Simulation summary

RPBE//r2SCAN+rVV10 run on (0001) surface of β-Si3N4 covered by 6.0 NH2 and 6.0 NH per nm², reaction N-H* + N-Si(SiCl3)Cl2* → (N)2Si(SiCl3)Cl* + HCl (later ligand exchange; following N-H* + Si2Cl6 → N-Si(SiCl3)Cl2* + HCl; the grafted Si is bonded to one NH of the surface; SiCl3 = trichlorosilyl), 1.50 nm² slab cell (remark: r2SCAN+rVV10 missed its lab check on barriers; may be largely strain; the saddle may be that of another motion) finished: activation energy (largest minimum-to-saddle rise) = 1.55 eV
RPBE ΔSCF on r2SCAN+rVV10 geometries run on Cu(100) (clean surface), Cl atom (in ClH2Si; bonded to Si, and to Cu of the surface) of reacted SiH2Cl2 (split into ClH2Si (on Cu) and Cl (on Cu)), at a coverage of 0.99/nm² (remark: its lab check passed, but had no case like this; other products may be lower) finished: Cl 2p3/2 core-level binding energy relative to E_F (calibrated against one experimental peak) = 199.23 eV